{"compound": "K5H4F", "space_group": "Immm", "method": "HSE06", "calculated lowest direct bandgap [eV]": 4.816}
{"compound": "Mg-La-Y compound MgLa2Y", "space_group": "P4mm", "system": "Hf at the Y position, 1 in 8", "method": "HSE06", "remark": "doubtful: the cells may differ in a second way, such as a distortion that only some of them made, so their differences needn't come from the stated change", "density of states within about 0.4 eV of the Fermi energy [states/eV per atom]": 0.984}
{"compound": "nickel metasilicate (NiSiO3)", "space_group": "C2/c", "system": "(001) slab, 4.9 Å film", "method": "optB88-vdW", "remark": "doubtful: it includes the strain energy of another functional's geometry", "surface energy per unit area [J/m2]": 1.5}
{"compound": "Cu3Au-type Ni3Mn", "method": "r²SCAN+rVV10", "density of states within about 0.4 eV of the Fermi energy [states/eV per atom]": 0.670, "electron spin polarization in an energy window around EF [%]": -21.67, "largest atomic spin magnetic moment [μ_B]": 3.594, "measured": "ordered moment = 3.18 μB (powder, for Mn, ordered, W = 0.905, neutron diffraction)"}
{"compound": "hafnium selenide (Hf3Se4)", "space_group": "C2/m", "system": "(110) slab, 13.7 Å film", "method": "HISS", "remark": "doubtful: it includes the strain energy of another functional's geometry", "surface energy per unit area [J/m2]": 0.8}
{"compound": "Mo2Ga2C", "space_group": "P63/mmc", "system": "Zn substituting for Mo, 1 in 16", "method": "PBEsol", "density of states within about 0.4 eV of the Fermi energy [states/eV per atom]": 0.384}
{"compound": "Ru-Co-Al compound RuCo2Al3", "space_group": "P4/mmm", "system": "(110) slab, 4.1 Å film", "method": "HSE06", "remark": "doubtful: it includes the strain energy of another functional's geometry", "surface energy per unit area [J/m2]": 1.9}
{"compound": "barium lanthanum oxide (Ba4LaO5)", "space_group": "I4", "system": "(100) slab, 17.1 Å film", "method": "WC", "density of states within about 0.2 eV of the Fermi energy [states/eV per atom]": 0.254}
{"compound": "calcium iron tantalum oxide (CaFeTaO5)", "space_group": "C2/c", "system": "neutral missing O atom (site 1 of 3), 32-atom cell", "method": "HSE06", "calculated largest eigenvalue gap in the neighborhood of the Fermi level [eV]": 1.408, "calculated electronic gap between occupied and empty levels [eV]": 0.433, "total spin magnetic moment of the cell [μ_B]": 2, "largest atomic spin magnetic moment [μ_B]": 4.120}
{"compound": "SiO2", "space_group": "P1", "system": "C substituting for O (site 3 of 8), 1 in 32", "method": "LDA", "total spin magnetic moment of the cell [μ_B]": 2, "largest atomic spin magnetic moment [μ_B]": 0.558}
{"compound": "Mg-Rh compound MgRh2", "system": "(10-10) film, about 13 Å thick, with Cd for the outermost Mg", "method": "HSE06", "workfunction [eV]": 4.3}
{"compound": "Ni2AuInSb", "space_group": "P3m1", "method": "HSE06", "density of states within about 0.4 eV of the Fermi energy [states/eV per atom]": 0.320}
{"compound": "ordered In0.625Ga0.375Te0.5Se0.5", "space_group": "Cm", "method": "r²SCAN+D3(BJ)", "a-axis length [angstrom]": 12.92, "b [angstrom]": 4.127, "unit-cell parameter c [angstrom]": 17.67, "mass density [g/cm^3]": 5.682, "average nearest-neighbor distance [angstrom]": 2.639, "β (conventional cell) [deg]": 93.42}
{"compound": "CoCu5Al4", "space_group": "C2/m", "method": "PET-OMat-S (machine-learned potential)", "E_form [eV per atom]": -0.2}
{"compound": "ZrTa4C5", "space_group": "I4/mmm", "method": "PET-OMAD-S (machine-learned potential)", "lowest ω_opt(Γ) (< 0 if imaginary) [cm-1]": 82.53}
{"compound": "BaAg", "system": "(010) film, about 10 Å thick", "method": "optB88-vdW", "density of states within about 0.2 eV of the Fermi energy [states/eV per atom]": 0.651}
{"compound": "Al3Cu2CoZrHf2 (010) surface", "space_group": "Amm2", "system": "11.1 Å film", "method": "HSE12s", "density of states within about 0.2 eV of the Fermi energy [states/eV per atom]": 0.533}
{"compound": "Pd-Al compound PdAl2", "space_group": "Pnma", "system": "Cd at the Al position (10-fold site), 1 in 16", "method": "MS-B86bl", "density of states within about 0.4 eV of the Fermi energy [states/eV per atom]": 0.175}
{"compound": "Y-Sc-In-Al compound YScInAl", "space_group": "F-43m", "method": "MACE-MPA-0 (machine-learned potential)", "lowest ω_opt(Γ) (< 0 if imaginary) [cm-1]": 130.6}
{"compound": "La6NSe3S2", "space_group": "C2/m", "system": "(010) surface, 18.4 Å film", "method": "HSE06", "calculated band gap Eg [eV]": 0.0}
{"compound": "magnesium nickel bromide (Mg2NiBr6)", "space_group": "C2/m", "system": "sheet, 1 layer", "method": "LDA", "largest atomic spin magnetic moment [μ_B]": 1.334}
{"compound": "ordered Ta0.5Nb0.5Ru2Co", "space_group": "P4/mmm", "method": "r²SCAN+SOC", "density of states within about 0.4 eV of the Fermi energy [states/eV per atom]": 1.009}
{"compound": "scandium zinc oxide (Sc2Zn2O5)", "space_group": "P-3m1", "method": "SevenNet-l3i5 (machine-learned potential)", "remark": "without LO-TO splitting", "maximum zone-center phonon frequency (no LO-TO splitting) [cm-1]": 587}
{"compound": "IrBaSbO6", "space_group": "P312", "system": "neutral interstitial H, 27-atom cell, from the pure elements", "method": "BLYP", "remark": "doubtful: it includes the strain energy of another functional's geometry", "defect formation energy [eV]": -0.5}